Computed values

an O vacancy with 2 added F atoms near the amorphous Al2O3/bixbyite In2O3(001) interface (7.3 Å into the bixbyite In2O3 from interface 1) was studied in HSE06 (remark: one site in one model; not checked against measurements), where its binding energy (positive if bound) relative to 2 separate atoms of interstitial F 7.2 Å into the bixbyite In2O3 (Fermi level at the VBM of bixbyite In2O3) equals -1.67 eV, its binding energy (positive if bound) relative to 2 separate atoms of interstitial F 7.2 Å into the bixbyite In2O3 (Fermi level at mid-gap of bixbyite In2O3) equals 3.53 eV and its binding energy (positive if bound) relative to 2 separate atoms of interstitial F 7.2 Å into the bixbyite In2O3 (Fermi level at the CBM of bixbyite In2O3) equals 4.07 eV.